Simulation summary

- SiH₂ adsorbed on silanol-terminated α-cristobalite SiO₂(101), 4.9 single (non-geminal) silanols per nm², coverage 0.61 per nm², reacted: SiOH3 (with OH from the surface, on Si): ωB97M-V//r²SCAN+rVV10 (remark: the same calculation in r2SCAN+rVV10 missed its lab check; other products may be lower) reaction energy for chemisorption from the gas, with reaction at the surface (negative = exothermic) -2.25 eV
- CF₃COOH adsorbed on hydroxylated m-HfO₂(-111), 2.3 terminal + 2.3 bridging OH nm⁻², coverage 0.76 per nm², reacted: split into C2O2F3 (on Hf) and H (on O), 1 O-H bond opened: r²SCAN+rVV10 (remark: not checked against measurements; other products may be lower) reaction energy for chemisorption from the gas, with reaction at the surface (negative = exothermic) -2.66 eV
- CF on amorphous Al₂O₃ with 7.2 OH/nm², coverage 0.90 per nm², reacted: split into C (on O) and F (on Al), 1 C-F bond opened: rev-vdW-DF2//r²SCAN+rVV10 (remark: not checked against measurements; one small patch, and a learned potential made the glass; the surface is metastable, as it has a lower form; other products may be lower) reaction energy for chemisorption from the gas, with reaction at the surface (negative = exothermic) -2.39 eV
- MoO₂Cl₂/Si(100)-(2×1)-Cl (one Cl bonded to each dimer atom), coverage 0.85 per nm², reacted: MoO2Cl3 (with Cl from the surface, on Si): ωB97M-V//r²SCAN+rVV10 (remark: not checked against measurements; other products may be lower) reaction energy for chemisorption from the gas, with reaction at the surface (negative = exothermic) -0.38 eV
- HfCl₄(ads) on bare β-phase Si₃N₄(10-10), coverage 0.76 per nm², reacted: split into HfCl2 (on N and Si) and 2 × Cl (on Si), 2 Hf-Cl bonds opened: HSE06-D3//r²SCAN+rVV10 (remark: not checked against measurements; other products may be lower) reaction energy for chemisorption from the gas, with reaction at the surface (negative = exothermic) -6.74 eV
- XeF2 adsorbed on TiN(111), with a full layer of O in the places of the next N, coverage 1.08 per nm², reacted: split into Xe (unbound) and 2 × F (on Ti), 2 Xe-F bonds opened: r²SCAN+rVV10 (remark: not checked against measurements; an idealized termination; other products may be lower) reaction energy for chemisorption from the gas, with reaction at the surface (negative = exothermic) -7.16 eV
- HBr on amorphous InGaZnO₄ with 6.9 OH/nm², coverage 0.86 per nm², reacted: split into Br (on Ga) and H (on O), 1 Br-H bond opened: r²SCAN+rVV10 (remark: not checked against measurements; one small patch, and a learned potential made the glass; the surface is metastable, as it has a lower form; other products may be lower) reaction energy for chemisorption from the gas, with reaction at the surface (negative = exothermic) -2.05 eV
- PH₃/Ru(0001), clean surface, coverage 0.99 per nm², reacted: split into P (on Ru) and 3 × H (on Ru), 3 P-H bonds opened: rev-vdW-DF2 (remark: the same calculation in r2SCAN+rVV10 missed its lab check; other products may be lower) reaction energy for chemisorption from the gas, with reaction at the surface (negative = exothermic) -3.95 eV